DFT results

Measurements on Ga2O3 (R-3c) find a density of 6.44 g/cm³ (corundum, calculated from unit cell). Measurements on Ga2O3 (C2/m) find a cohesive energy of 4.94 eV per atom (heats of formation). According to r²SCAN, α-gallium sesquioxide has a volumetric mass density of 6.46 g/cm^3, an energy above the convex hull of competing phases of 18 meV atom⁻¹ and an atomization energy per atom of 4.91 eV/atom.